{"formula": "GaAl2", "case": "slab cut parallel to the (001) plane, ~9 Å slab cut parallel to {111} of the cubic parent structure, with Sn occupying the outermost Al sites", "xc": "r²SCAN", "vacuum work function [eV]": 4.14}
{"formula": "Sc3Ga2Al3N8", "sg": "No. 6", "xc": "r²SCAN", "Ga–neighbour distance averaged over the 4 closest atoms [Å]": 1.976}
{"formula": "W", "case": "N_i^0, 32 atoms per supercell", "xc": "GGA-PBEsol", "density of electronic states g(E) within roughly 0.4 eV on either side of the Fermi level [states/eV per atom]": 0.512}
{"formula": "Li3SbO4", "sg": "I4/mmm", "case": "(100) surface, 8.3 Å film", "xc": "GGA-PBEsol", "average nearest-neighbor distance [Å]": 1.977, "slab thickness between the outermost nuclei [Å]": 6.855, "minimum atomic pair distance r_min [Å]": 1.886}
{"formula": "Co", "sg": "Fm-3m", "case": "(111) surface, 6.1 Å film", "xc": "GGA-PBE", "density of electronic states g(E) within roughly 0.2 eV on either side of the Fermi level [states/eV per atom]": 1.309, "spin polarization around the Fermi energy [%]": -78.19, "highest spin moment of any atom [μ_B]": 1.699}
{"formula": "MgZn2", "sg": "No. 63", "xc": "GGA-PBEsol", "density of electronic states g(E) within roughly 0.4 eV on either side of the Fermi level [states/eV per atom]": 0.283, "Drude ħω_p (rms average over x, y and z) [eV]": 7.636, "mean ρ_0 × λ over crystal directions [10⁻¹⁶ Ω m²]": 10.22}
{"formula": "FeNiB", "sg": "No. 46", "case": "(010) slab, 7.5 Å thick film", "xc": "LDA", "density of electronic states g(E) within roughly 0.2 eV on either side of the Fermi level [states/eV per atom]": 0.859, "spin polarization around the Fermi energy [%]": -50.61, "highest spin moment of any atom [μ_B]": 2.702}
{"formula": "ordered Hf0.5Zr0.5N", "sg": "No. 187", "case": "V_Hf^0, vs. pure elements, 36 atoms/cell", "xc": "revPBE", "remark": "doubtful: it includes the strain energy of another functional's geometry", "E_form [eV]": 3.32}
{"formula": "Mg2GaAl3O8", "sg": "No. 166", "case": "V_O^0 (next to 3 Al and 1 Mg), vs. pure elements, 28 atoms/cell", "xc": "GGA-PBE", "remark": "doubtful: it includes the strain energy of another functional's geometry", "E_form [eV]": 6.61}
{"formula": "WSiGe", "sg": "No. 65", "xc": "r²SCAN", "remark": "doubtful: it includes the strain energy of another functional's geometry", "E_f [eV atom⁻¹]": -0.06}
{"formula": "In2ScN3", "sg": "No. 36", "xc": "GGA-PBE", "cell length a [Å]": 3.570, "length of lattice vector b [Å]": 18.43, "lattice parameter c [Å]": 5.661}
{"formula": "PbSn2O3", "sg": "No. 11", "case": "(010) slab, 7.9 Å thick film", "xc": "HSE06@PBE", "electron affinity (EA) [eV]": 3.29}
{"formula": "TaNbP2O10", "sg": "No. 99", "xc": "HSE03", "calculated band gap [eV]": 4.50}
{"formula": "Si4C3Ge", "sg": "No. 8", "case": "(010) slab, 8.1 Å thick film", "xc": "GGA-PBEsol", "remark": "doubtful: it includes the strain energy of another functional's geometry", "surface formation energy [J m-2]": 1.09}
{"formula": "ordered K0.5Na0.5Au", "sg": "No. 123", "case": "(110) slab, 10.7 Å thick film", "xc": "GGA-PBE", "average nearest-neighbor distance [Å]": 3.071, "slab thickness between the outermost nuclei [Å]": 8.444, "minimum atomic pair distance r_min [Å]": 2.943}
{"formula": "Hf3S5Se", "sg": "No. 156", "case": "As_S (site 1 of 5), site fraction 1/20", "xc": "r2SCAN+D3(BJ)", "cell length a [Å]": 3.631, "lattice parameter c [Å]": 17.89, "⟨d⟩ from the doped site to its 3 NNs [Å]": 2.637, "relative variation of the volume per atom [%]": 0.205}